Computed values

Task: estimate the HSEsol result for FeNi5 in Cmmm.
Answer: magnetic moment per atom 1.21 μB/atom

Q: What does LDA give for a sheet of GaAlSeS in P-3m1 (4 layers)?
A: The cleavage energy E$_{cl}$ is 0.17 J/m².

Q: What does rSCAN give for a germanium-for-tellurium substitution in 2H-WTe$_2$ (1 out of 16) (remark: doubtful: it includes the strain energy of another functional's geometry)?
A: The substitution energy is 1.68 eV.

Q: What does HSE06 give for a neutral V vacancy in VSnS4 in P21/c (24-atom cell, from the pure elements) (remark: doubtful: it includes the strain energy of another functional's geometry)?
A: The defect formation enthalpy ΔH$_f$ is 4.31 eV.

Task: estimate the r²SCAN result for Ga substituting for In in TaNbIn in I4mm (1 in 9).
Answer: lattice constant a 3.491 Å, c-axis length 9.347 Å, average distance from the impurity site to the 10 nearest atoms 2.923 Å and change in average atomic volume -1.276 %

Q: What does r2SCAN+SOC give for a zirconium-for-vanadium substitution in L12 VCo$_3$ (1 out of 8)?
A: The average DOS within approximately ±0.4 eV of the Fermi level is 0.868 states/eV per atom.

Q: What does r²SCAN give for a neutral Sc-on-Hf antisite in ScHfN2 in P63/mmc (32-atom cell)?
A: The average DOS within approximately ±0.4 eV of the Fermi level is 0.255 states/eV per atom.

Task: estimate the LDA result for the (001) surface of Ag4Al7 in C2/m (13.1 Å film).
Answer: work function φ 4.45 eV

Task: estimate the PBEsol result for α-cristobalite GeO$_2$(101) in #92 (12.3 Å slab).
Answer: surface energy 0.60 J/m²

Q: What does LDA give for rhombohedral Na$_2$LiWO$_3$F$_3$ in #146?
A: The enthalpy of formation is -2.86 eV/atom.

Q: What does r²SCAN give for a nitrogen-for-sulfur substitution (site 3 of 5) in triclinic Zr$_3$Ti$_2$S$_{10}$ in #2 (1 out of 20)?
A: The computed largest energy gap near the Fermi level is 0.604 eV and the computed ε(lowest unoccupied) − ε(highest occupied) is 0.000 eV.

Task: estimate the r²SCAN result for tetragonal LaOBr(101) in #129 (14.3 Å slab).
Answer: surface energy 0.84 J/m²

Q: What does PBEsol give for an iron-for-platinum substitution (site 3 of 5) in tetragonal Rh$_3$Pt$_{12}$Cu in #123 (dopant: Fe, 8.33%)?
A: The lattice constant a is 3.861 Å, the c-axis length is 15.41 Å, the average distance from the impurity site to the 12 nearest atoms is 2.696 Å and the change in average atomic volume is -1.188 %.

Q: What does r²SCAN give for Cd substituting for Zn (site 1 of 5) in IrZn15 in P-6m2 (1 in 45)?
A: The average DOS within approximately ±0.4 eV of the Fermi level is 0.220 states/eV per atom.

Q: What does PBEsol give for a mercury-for-aluminum substitution in tetragonal Rh$_3$Al in #139 (1 out of 8)?
A: The average DOS within approximately ±0.4 eV of the Fermi level is 0.879 states/eV per atom.

Q: What does OFR2 give for tetragonal Cr$_5$MoGe$_2$ in #115 (remark: doubtful: it includes the strain energy of another functional's geometry)?
A: The alloy formation enthalpy from the Pm$\bar{3}$n parent compounds Cr$_3$Ge and Mo$_3$Ge is 39.55 meV/atom.